Task: estimate the PBEsol+DMFT result for BaTiRuO6 in P-31m.
Answer: maximum dynamically screened moment of a d shell in the paramagnetic state 0.411 μB, instantaneous d-shell moment (maximum over sites) 1.724 μB and mass enhancement m*/m 1.124

Q: What does PBEsol+DMFT give for Y2FeC in Immm, orthorhombic?
A: The maximum dynamically screened moment of a d shell in the paramagnetic state is 0.692 μB, the instantaneous d-shell moment (maximum over sites) is 1.881 μB and the mass enhancement m*/m is 1.638.

Q: What does PBEsol+DMFT give for MnFe2Sn3 in Cmmm, orthorhombic?
A: The maximum dynamically screened moment of a d shell in the paramagnetic state is 2.918 μB and the instantaneous d-shell moment (maximum over sites) is 3.205 μB.

Q: What does PBEsol+DMFT give for Mn2Rh3As in P-3m1, trigonal?
A: The maximum dynamically screened moment of a d shell in the paramagnetic state is 3.903 μB and the instantaneous d-shell moment (maximum over sites) is 4.005 μB.

Task: estimate the PBEsol+DMFT result for Mn4Co5 in I4/mmm, tetragonal (under uniaxial strain of +1.2% in the [100] direction).
Answer: maximum dynamically screened moment of a d shell in the paramagnetic state 3.433 μB and instantaneous d-shell moment (maximum over sites) 3.618 μB

Task: estimate the PBEsol+DMFT result for Mn7LiCu4 in Pmm2.
Answer: maximum dynamically screened moment of a d shell in the paramagnetic state 2.206 μB and instantaneous d-shell moment (maximum over sites) 2.844 μB

Q: What does PBEsol+DMFT give for RuAl3Co2 in P3m1, trigonal?
A: The maximum dynamically screened moment of a d shell in the paramagnetic state is 1.052 μB, the instantaneous d-shell moment (maximum over sites) is 1.716 μB and the mass enhancement m*/m is 2.190.

Q: What does PBEsol+DMFT give for CsAgRuCl6 in P312?
A: The maximum dynamically screened moment of a d shell in the paramagnetic state is 1.758 μB and the instantaneous d-shell moment (maximum over sites) is 2.132 μB.

Task: estimate the PBEsol+DMFT result for FePt3Ni8 in P2/m, monoclinic (under biaxial strain of +1.5% in the (100) plane).
Answer: maximum dynamically screened moment of a d shell in the paramagnetic state 2.673 μB and instantaneous d-shell moment (maximum over sites) 2.875 μB

Task: estimate the PBEsol+DMFT result for FeIr4Al3 in P4/mmm, tetragonal.
Answer: maximum dynamically screened moment of a d shell in the paramagnetic state 2.922 μB and instantaneous d-shell moment (maximum over sites) 3.054 μB

Q: What does PBEsol+DMFT give for Ba2AuNiSb2 in P-6m2?
A: The maximum dynamically screened moment of a d shell in the paramagnetic state is 0.554 μB, the instantaneous d-shell moment (maximum over sites) is 0.993 μB and the mass enhancement m*/m is 2.869.

Q: What does PBEsol+DMFT give for PrCuO3 in R-3c (+3.38% shear strain between [11-20] and [0001])?
A: The maximum dynamically screened moment of a d shell in the paramagnetic state is 0.129 μB, the instantaneous d-shell moment (maximum over sites) is 0.941 μB and the mass enhancement m*/m is 1.344.